Computed values

| formula | symmetry | case | theory | remark | result |
|---|---|---|---|---|---|
| interstitial O2 molecule in a-InZnO with In:Zn = 1:2 | - | at a site beside a void where it rests at charge 0 as a triplet O2 molecule, with O bonded to no metal, and O bonded to Zn at 2.34 Å, Zn at 2.44 Å | HSE06 (relaxed in HSE06) | a learned potential made the glass; not checked against measurements, and a related check on crystals missed; one site in one model; includes a lasting rearrangement of the glass | transition level below conduction band (0/-2) 0.46 eV; transition level below conduction band (0/-1) 0.66 eV |
| BN | F-43m | interstitial F, charge +1, no free-carrier scattering | r2SCAN + T-matrix and Boltzmann transport | this method missed its lab check on dopants that give free carriers; the defect's scattering is probably a little low | threshold defect concentration (lowering the lattice thermal conductivity at 300 K by 10%) 9.1e+18 cm⁻³; threshold defect concentration (lowering the lattice thermal conductivity at 300 K by 50%) 1.3e+20 cm⁻³ |
| surface reaction Ni(CH2CHCH2)2* → Ni(CH2CHCH2)(CH2CHCH)* + H* on the Ni-terminated δ-Ni2Si(100) surface (axes b < a < c) | - | - | rev-vdW-DF2 | this method missed its lab check | activation barrier from the adsorbed reactant 0.57 eV; energy of the transition state relative to the gas-phase reactant -2.29 eV |
| transition state for diffusion of O into the Al-terminated γ-TiAl(110) surface | - | indices of the four-atom cell, the most weakly bound atom of an adsorbed layer of 4.4 O atoms/nm² (3 per cell), with the others left on the surface, between its most stable site up to 2.15 Å deep and that 2.15 to 5 Å deep | rev-vdW-DF2 | - | vibrational frequency of O in the fixed host (lower of two modes across the path) 348 cm⁻¹; vibrational frequency of O in the fixed host (higher of two modes across the path) 652 cm⁻¹ |
| polar orthorhombic (Pca21) Hf0.5Zr0.5O2 with Ti on 6.25% of the cation sites | - | (111) thin film, in-plane biaxial strain 0%, one Hf15Zr15Ti2O64 quasirandom supercell, homogeneous ferroelectric switching along the polar/spacer layer-exchange path | DFT (PBEsol) | not checked against measurements | energy of the reversed state relative to the start, with the dopants left in place -0.1 meV per formula unit; spontaneous polarization (half the charge switched along c) 54.3 μC/cm² |
| O_i in a-In-Ga-Zn-O (In:Ga:Zn = 1:1:4) | - | at a site where it rests at charge 0 as a peroxide ion, with O bonded to Zn at 1.94 Å, Zn at 1.94 Å, In at 2.54 Å, and O bonded to In at 2.12 Å, Zn at 2.21 Å, Fermi level at the conduction band minimum, against ½O2 | r2SCAN meta-GGA | a learned potential made the glass; not checked against measurements, and a related check on crystals missed; one site in one model | formation energy (charge 0) 0.65 eV; formation energy (charge -2) -0.91 eV |
| amorphous InGaZnO4 with 6.9 OH per nm² | - | reaction OH* + BuSH → SBu* + H2O (BuSH = butanethiol), 1.16 nm² cell, gas at 10 Pa | transition-state theory on rev-vdW-DF2//r2SCAN+rVV10 | this method missed its lab check on sticking probabilities; one patch of a glass that a learned potential made; the slab has a lower form | log10 of the net rate per site in s⁻¹, ignoring competing reactions (150 °C) 4.0; log10 of the net rate per site in s⁻¹, ignoring competing reactions (250 °C) 3.1; log10 of the net rate per site in s⁻¹, ignoring competing reactions (350 °C) 2.5; log10 of the net rate per site in s⁻¹, ignoring competing reactions (450 °C) 2.1 |
| adsorbed W(c-CCHCHCHCHCH)(C6H6) on W(110) | - | - | r2SCAN+rVV10//rev-vdW-DF2 | the same calculation in rev-vdW-DF2 missed its lab check | formation energy (against W(s), CH4(g) and H2(g)) 10.64 eV |
| H2 adsorbed on Mo(110) precovered with 8.9 Cl per nm² | - | 1.12 nm² cell | r2SCAN+rVV10//rev-vdW-DF2 | a rough estimate, and no saddle | energy to press the molecule through the layer, relative to the gas 0.43 eV |
| OH adsorbed on bare TiN(111), ending in Ti | - | coverage 1.08 per nm², intact | r2SCAN+rVV10 | the slab's magnetism is unchecked; the slab's magnetism is probably much exaggerated; at best metastable, as a reacted form is lower in r2SCAN+rVV10 | shortest bond from adsorbate O to surface Ti 2.13 Å; largest change in O-H bond length on adsorption -0.012 Å |
| amorphous Al2O3 with 7.2 OH per nm² | - | reaction C2F3O2* + H* → CF3COOH at a full inhibitor layer of CF3COOH (bound by CF3COOH + OH* → C2O2F3* + H2O; 3.6 per nm²), 1.11 nm² cell | transition-state theory on optB88-vdW//r2SCAN+rVV10 | r2SCAN+rVV10 missed its lab check on layers' densities and losses; one patch of a glass that a learned potential made; the loss may only thin the layer; the slab has a lower form | log10 of the net rate per site in s⁻¹, ignoring competing reactions (150 °C) 0.1; log10 of the net rate per site in s⁻¹, ignoring competing reactions (250 °C) 3.5; log10 of the net rate per site in s⁻¹, ignoring competing reactions (350 °C) 5.8; log10 of the net rate per site in s⁻¹, ignoring competing reactions (450 °C) 7.5 |
| one added water molecule (whole or as two hydroxyls) in amorphous In-Zn oxide (In:Zn = 5:1) | - | at a site beside a void where it rests at charge 0 as two hydroxyls, with O bonded to In at 2.23 Å, In at 2.32 Å, In at 2.50 Å, and O bonded to In at 2.14 Å, In at 2.31 Å, In at 2.41 Å | HSE06 (relaxed in HSE06) | a learned potential made the glass; not checked against measurements, and a related check on crystals missed; one site in one model | energy as two hydroxyls less that as the whole molecule -0.34 eV |
| α-quartz SiO2 | P3_221 | Ag(i) center, most stable configuration of each charge state | r2SCAN meta-GGA | not checked against measurements | relaxation volume (charge +1, Fermi level at the valence band top) 18.7 Å³; relaxation volume (charge +1, Fermi level at the conduction band bottom) 33.6 Å³; slope of the formation energy with tensile biaxial strain in the (001) plane (charge +1, Fermi level at the valence band top) -95 meV/%; slope of the formation energy with tensile strain under uniaxial stress along [100] (charge +1, Fermi level at the valence band top, minimum over orientations) -57 meV/%; slope of the formation energy with tensile strain under uniaxial stress along [100] (charge +1, Fermi level at the valence band top, maximum over orientations) -5 meV/% |
| gas-phase dissociative ionization e⁻ + c-C4HF7 → c-C4F7 + H⁺ + 2 e⁻ | - | parent molecule: heptafluorocyclobutane | ωB97M-V//ωB97X-D3(BJ) | - | thermochemical threshold energy at 0 K 17.65 eV |
| gaseous Ta(NtBu)(NMe2) | - | name: (tert-butylimido)(dimethylamido)tantalum | binary-encounter-Bethe (BEB) theory on Hartree-Fock orbitals with an ωB97M-V threshold | not checked against measurements; Hartree-Fock's electronic state may differ from DFT's | electron-impact ionization rate coefficient (Maxwellian electrons, kT = 2 eV) 2.4e-15 m³/s; electron-impact ionization rate coefficient (Maxwellian electrons, kT = 3 eV) 1.1e-14 m³/s; electron-impact ionization rate coefficient (Maxwellian electrons, kT = 5 eV) 4.8e-14 m³/s; electron-impact ionization rate coefficient (Maxwellian electrons, kT = 10 eV) 2e-13 m³/s |
| oxygen vacancy near the a-Al2O3/a-SiO2 interface | - | layer: amorphous Al2O3, distance from interface 1: 5.2 Å, bonded atoms: 4 Al | r2SCAN meta-GGA | one site in one model; the glass itself may hold the carrier; not converged with the cell's size; the same calculation in HSE06 missed its lab check | transition level above valence band of amorphous Al2O3 (0/-2) 4.23 eV |